[PET-MAD-S 1.6 (machine-learned potential)] MgYPt2 (space group P4/mmm, tetragonal) (remark: doubtful: it relaxed to a cell whose proportions differ from the given one's by over 8%): volume = 18.6 Å³ per atom
[r2SCAN] Ti3Mo2Rh (space group P4/mmm, tetragonal): lattice constant a = 3.122 Å, lattice constant c = 9.470 Å, density = 7.887 g/cm³, mean distance to the nearest neighbour = 2.712 Å, mean distance from Mo to its 8 nearest neighbours = 2.715 Å
[LDA] Ti3CoS6 (space group R-3, rhombohedral), neutral Ti-site vacancy (site 1 of 2), 30 atoms per supercell, pure elements as reference (remark: doubtful: it includes the strain energy of another functional's geometry): defect formation energy = 5.29 eV
[PBEsol] CaRu2BGe2 (space group P4/mmm), neutral Ca-on-Ru antisite, 24-atom cell: density of states within about 0.4 eV of the Fermi level = 0.321 states/eV per atom
[r2SCAN] TiHg2Cd (space group P4/mmm), neutral Cd vacancy, 32-atom cell: mean outward shift of the defect site's first shell of neighbours = -0.077 Å, largest shift of a host atom = 0.161 Å
[HSE06] Nb2WAlC2 (space group P63mc), Fe substituting for Al, 1 in 8 (remark: doubtful): substitution energy = 0.56 eV
[HSE06] Hf4Ni4Al2SbAs (space group I-4): density = 9.616 g/cm³, mean distance to the nearest neighbour = 2.533 Å, lattice constant a = 5.911 Å, lattice constant c = 11.86 Å, mean distance from Sb to its 4 nearest neighbours = 2.582 Å, mean distance from As to its 4 nearest neighbours = 2.529 Å
[HSE06] Ba4Sb3 (space group I-43d, cubic), Sr on the Ba site, 1 of 16 replaced (remark: doubtful: it includes the strain energy of another functional's geometry): substitution energy = 0.17 eV
[PBEsol+SOC] WCrFeAl (space group F-43m, cubic), (1 1 0) facet, 4.1 Å thick: density of states within about 0.2 eV of the Fermi level = 0.834 states/eV per atom, largest spin moment on one atom = 2.257 μB, largest orbital moment on one atom, in size = 0.040 μB
[vdW-DF3-opt2] Ga4AlN3P2 (space group C2), (100) surface, 3.8 Å film (remark: doubtful: it includes the strain energy of another functional's geometry): surface energy = 1.58 J/m²
[r²SCAN+rVV10] MnCu2In (space group Fm-3m, cubic), (1 1 0) facet, 4.3 Å thick: surface energy = 1.38 J/m²
[r2SCAN] nickel carbide (Ni3C) (space group P6_322, hexagonal), (11-20) facet, 4.5 Å thick: density of states within about 0.2 eV of the Fermi level = 0.765 states/eV per atom
[HSE06] Zn4S2SeTe (space group I-4, tetragonal), As on the Se site, 1 of 5 replaced: substitution energy = 2.29 eV
[r2SCAN] Ga5N2Sb3 (space group Cm): energy of formation = 0.00 eV per atom
[r2SCAN] Ba4Ag2O (space group P2_1/m, monoclinic), neutral Ag-site vacancy (site 1 of 2), 28-site supercell: mean outward shift of the defect site's first shell of neighbours = 0.014 Å, largest shift of a host atom = 0.156 Å
[r2SCAN] HfPtSi2 (space group Pmn2_1, orthorhombic), (0 1 0) facet, 11.4 Å thick: mean distance to the nearest neighbour = 2.495 Å, distance between the film's outermost nuclei = 10.64 Å, shortest distance between two atoms = 2.349 Å
[HISS] URu2Si2 (space group C2/m, monoclinic), Y on the U site, 1 of 6 replaced: density of states within about 0.4 eV of the Fermi level = 0.309 states/eV per atom, spin polarisation near the Fermi level = 0.69 %, net spin moment of the cell = 2.235 μB, largest spin moment on one atom = 1.963 μB
[PBEsol] Mg15Mn (space group P-6m2), neutral Mg vacancy (site 3 of 5), 48-atom cell: density of states within about 0.4 eV of the Fermi level = 0.460 states/eV per atom, spin polarisation near the Fermi level = -19.18 %, net spin moment of the cell = 11.38 μB, largest spin moment on one atom = 3.901 μB
[r2SCAN] MgIn2SiO6 (space group I4/m, tetragonal) (remark: doubtful): hole mass (harmonic mean over directions) = 2.288 m_e
[r2SCAN] ZnBr2, neutral Zn-on-Br antisite in a sheet, 36-atom cell (remark: doubtful): electron affinity = 4.39 eV
[r2SCAN] Ba2Bi2O7 (space group Imma, orthorhombic), Ge on the Bi site (site 1 of 2), 1 of 8 replaced: lattice constant a = 7.953 Å, lattice constant b = 10.96 Å, lattice constant c = 8.099 Å, mean distance from the doped site to its 6 nearest neighbours = 1.939 Å, change in volume per atom = -2.344 %
[HSE06] L12 Pt3Ag, Zr on the Ag site, 1 of 8 replaced: density of states within about 0.4 eV of the Fermi level = 0.644 states/eV per atom
[r2SCAN] InGa5P4As2 (space group Cm), Cd substituting for Ga (site 4 of 5), 1 in 15: computed widest gap near the Fermi level = 1.214 eV, computed gap between filled and empty levels = 0.000 eV
[r2SCAN] V4CrCo (space group P4/mmm, tetragonal): volume = 12.3 Å³ per atom
[PBEsol] Tl3AsSeS2 (space group Cm, monoclinic) (remark: doubtful: the cell and its end members may not have kept one structure): energy of mixing from Tl3AsSe3 and Tl3AsS3 in the R3m structure = -0.314 meV/atom
[LDA] LaAg2O4 (space group I4_1/a, tetragonal), neutral native O interstitial, 28 atoms per supercell, pure elements as reference (remark: doubtful: it includes the strain energy of another functional's geometry): defect formation energy = 2.75 eV
[HSE06] ScAuIn5 (space group P4/mmm, tetragonal), neutral antisite Sc on the In sublattice (12-fold site), 28-site supercell: density of states within about 0.4 eV of the Fermi level = 0.385 states/eV per atom
[r2SCAN] V5Al3 (space group I-4m2, tetragonal), (1 0 0) facet, 3.7 Å thick: work function = 4.16 eV
[HSE06] Ba2Cu2HfS5 (space group C2/m, monoclinic), (0 1 0) facet, 7.8 Å thick: computed band gap = 2.33 eV
[r2SCAN] SrAg2Zn (space group R3m, rhombohedral), (11-20) facet, 9.1 Å thick: work function = 3.43 eV
[LDA] Ga3As2Sb (space group P31m, trigonal), (10-10) facet, 6.2 Å thick: electron affinity = 4.77 eV
[OFR2] ScTiCu4Al2 (space group P4/mmm, tetragonal), neutral Sc-site vacancy, 32 atoms per supercell, pure elements as reference (remark: doubtful: it includes the strain energy of another functional's geometry): defect formation energy = 2.70 eV